HSE06 ΔSCF on r2SCAN geometries run on InGaZnO4 with an amorphous structure, Ga atom (neighbours O at 1.79, 1.85, 1.88 and 1.92 Å; nearest metal Ga at 3.09 Å; 2.33 Å from the defect) at interstitial H (charge +1; as a hydroxyl; nearest metals Zn at 2.2 Å, Ga at 2.3 Å, In at 2.4 Å, In at 2.6 Å and Zn at 2.7 Å) (remark: not checked against measurements; a learned potential made the glass; without the cell's charged background, about 0.2 eV higher per unit of positive charge) finished: core-level Ga 2p binding-energy shift (relative to its element's mean in the defect-free film) = 0.66 eV